Compound  Symmetry  Case  Theory  Remark  Result
tetragonal Ni₃PdCa₂As₄  P4̄m2  neutral Pd on the Ca site, 30 atoms per supercell, pure elements as reference  r2SCAN meta-GGA  -  formation enthalpy 3.63 eV
tetragonal ZnNiBaAs₂(100) surface  I4̄m2  slab thickness = 8.2 Å  vdW-DF3-opt1  doubtful: it includes the strain energy of another functional's geometry  surface energy 0.78 J m⁻²
rhombohedral In₄HgP₄S  R3m  -  revTPSS  -  electron effective mass 0.05 m₀
orthorhombic CoMnGe(001) surface  Pnma  slab thickness = 10.5 Å  r2SCAN meta-GGA  -  surface energy 2.09 J m⁻²
monoclinic Sn₂CdPbTe₄  C2/m  -  r2SCAN meta-GGA  -  minimum nearest-neighbour distance 3.073 Å
hexagonal Ge₅Si(101̄1) surface  P6̄2m  slab thickness 8.8 Å, H-passivated  r2SCAN meta-GGA  -  conduction band minimum below the vacuum level 3.18 eV
monoclinic Cd₃PbS₄(010) surface  Cm  slab thickness = 8.4 Å  DFT (PBEsol)  -  theoretical Eg 1.59 eV
Ge6S3SeTe2  P1  neutral Ge-on-S antisite (5-fold site), 24-atom cell, from the pure elements  WC  doubtful: it includes the strain energy of another functional's geometry  formation enthalpy 1.64 eV